{"compound": "AlGaAsSb", "space_group": "P3m1, No. 156", "system": "-3.6% biaxial strain in the (0001) plane", "method": "HSE06", "calculated smallest direct gap [eV]": 1.065}
{"compound": "Al6Zn2Ru", "space_group": "P-62m, No. 189", "method": "PET-OMat-S (machine-learned potential)", "formation energy [eV/atom]": -0.2}
{"compound": "TiRuGe", "space_group": "P63/mmc", "method": "PET-OMAD-S (machine-learned potential)", "lowest optical phonon at the zone centre (negative if imaginary) [cm⁻¹]": -117.3}
{"compound": "AlIrPt2Co2", "space_group": "P4mm, No. 99", "system": "on the lattice of Co2Pt2NiAl", "method": "MACE-MPA-0 (machine-learned potential)", "lowest optical phonon at the zone centre (negative if imaginary) [cm⁻¹]": 80.03}
{"compound": "NaTlSe2", "space_group": "R-3m", "method": "revTPSS", "remark": "doubtful: the gap is so narrow that the bands may be inverted", "mean electron effective mass [m_e]": 0.31}
{"compound": "InCa3O", "space_group": "Pm-3m, No. 221", "method": "GGA-PBEsol", "volume [Å³/atom]": 22}
{"compound": "Mg3Ge2ZnO6", "space_group": "Pm, No. 6", "system": "on the lattice of Mg3Sn2ZnO6", "method": "rVV10", "mean distance to the nearest neighbour [Å]": 2.052, "mean distance from the Ge site to its 4 nearest neighbours [Å]": 2.208}
{"compound": "HfTa2Si2C5", "space_group": "P3m1, No. 156", "method": "PET-MAD-S 1.6 (machine-learned potential)", "remark": "without LO-TO splitting", "highest zone-center phonon frequency [cm-1]": 818}